Formula; Symmetry; Case; Theory; Remark; Result; experiment
Ni₄SrAs₂; P4₂/mnm; -; r2SCAN+rVV10; -; atomic volume 14.6 A^3/atom; -
Mg₂Ge₃O₈; C2/m; -; G0W0 from r2SCAN; -; calculated minimum direct gap minus fundamental gap from G0W0, excluding exciton binding 0.29 eV; -
yavapaiite-type BaSnP₂O₈; -; -; HSE06; -; calculated E_gap 5.94 eV; optical gap = 3.65 eV (UV absorption edge, UV-Vis absorption)
Zn₂TeSe; R3m; Bᵢ; r2SCAN+rVV10; -; "interstitial boron binding energy -3.84 eV; relaxation volume of one B interstitial 19.0 Å³; change in total cell magnetisation on addition of one boron atom 1 μB"; -
GaCd₂CuTe₄; I-4; -; r2SCANh; -; net spin moment 0.00 μB/atom; -
TiV4W; F-43m; -; r2SCAN; -; incompressibility 203 GPa; -
Al₅As₃Se₃; Pmm2; -; G0W0 with spin-orbit coupling; -; calculated E_gap 2.65 eV; -
Sn₄Sr₄O₁₁; P1; Cuᵢ; the study of a defect (r2SCAN, against HSE06's band edges); -; "defect formation enthalpy at mid-gap EF under the growth conditions most favourable to the defect 2.51 eV; interstitial formation energy at mid-gap (elemental reference) 2.51 eV"; -
SrGeSe₂; P2₁/c; -; r2SCAN+rVV10; -; incompressibility 35 GPa; -
Zn₄Pt₂Hf; I4/mmm; -; r2SCAN; -; "theoretical density 12.89 g/cc; cohesive energy 3.74 eV/atom; DOS at EF 0.378 per eV per atom"; -
ferroelectric LN; -; -; the study of doping limits (r2SCAN, against HSE06's band edges); -; "n-type dopability limit below the conduction-band minimum (CBM) 0.48 eV; p-type doping limit above the VBM 2.12 eV"; -
NiSbS3; C2/m; -; r2SCAN; -; "maximum magnetic moment on an individual atom 1.35 μB; spontaneous magnetization 0.00 T; energetic preference for ferromagnetism over the lowest-lying alternative ordering -27 meV per magnetic atom"; -
UMn; Fd-3m; -; r2SCAN; -; "surface energy for the energetically favored orientation and termination 1.95 J/m^2; electron work function for the energetically most favorable surface orientation and termination 3.88 eV"; -
Pt₅CuSe₈; F-43m; (111) surface plane; r2SCAN; -; E_surf 0.56 J/m^2; -
Suzuki-type MgNa₆Cl₈; -; -; r2SCAN+rVV10; -; net spin moment 0.00 μB/atom; -
BaY₂F₈ (BYF); C2/m; -; DD-r2SCANH with spin-orbit coupling; -; DD-r²SCANH direct–fundamental gap difference Eg,dir − Eg 0.06 eV; -
TiN (titanium mononitride); -; (100) surface plane, slab: large; RPBE; -; hydrogen adsorption energy calculated with the RPBE functional 0.40 eV; -
TiAsH; P-6m2; -; r2SCAN+rVV10; -; formation enthalpy -0.81 eV/atom; -
Zr₃Hf; P6₃/mmc; (0001) surface plane; the study of adsorption in HSE06+D4 (starting from r2SCAN's structures); -; "ΔE_H* (HSE06+D4) -1.34 eV; energy of adsorption of OH from the D4-corrected HSE06 hybrid functional -2.844 eV; HSE06-D4 adsorption energy of H relative to that of OH 1.50 eV"; -
RuTa₈; R-3; (3-1-21) surface plane; r2SCAN+rVV10; -; electron work function 3.91 eV; -
Ba₃WO₆ (tribarium tungstate); Fm-3m; -; derived from a search for surface states (r2SCAN); "a learned potential puts a cut that couldn't be used 0.20 J/m² lower; the crystal distorts in a learned potential"; fraction of the bulk semilocal band gap retained at the surface 83 %; -
Pt₂Mg₃Sc₃; P4/mmm; -; r2SCAN; -; "modulus of elasticity in shear 41 GPa; modulus of elasticity 102 GPa"; -
HgWO₄ (mercury(II) tungstate); C2/c; -; r2SCAN, from the elastic constants; -; "longitudinal elastic wave velocity of the polycrystalline aggregate 3.75 km/s; polycrystalline shear wave velocity vs 1.99 km/s; θD from the elastic constants Cij 268 K"; -
Pd₇HfSm₈Sb₁₆; I-4m2; -; r2SCAN; -; formation enthalpy -0.92 eV/atom; -
InNbNi₂; Fm-3m; -; r2SCAN; -; net spin moment 0.00 μB/atom; -
Sc2SiSe4; Fd-3m; -; HSE06; -; calculated E_gap 0.51 eV; -
In₁₆Ca₈O₃₁Se; R3m; -; r2SCANh; -; "bandgap calculated with spin–orbit coupling (SOC) 2.76 eV; theoretical density 5.65 g/cc; E_compound − E_competing phases 34 meV/atom"; -
LaZrRh; I4/mmm; -; r2SCAN+rVV10; -; "modulus of elasticity in shear 25 GPa; modulus of elasticity 69 GPa"; -
Zr₂HfN₂; Immm; -; r2SCAN; -; incompressibility 201 GPa; -
SnZrTe; P4/nmm; -; r2SCAN+rVV10; -; net spin moment 0.00 μB/atom; -
TaTiN; P3m1; (01-11) surface plane; RPBE; -; hydrogen adsorption energy calculated with the RPBE functional -1.11 eV; -
Co₂CeGeC; Cmcm; (111) surface plane; r2SCAN; -; E_surf 1.74 J/m^2; -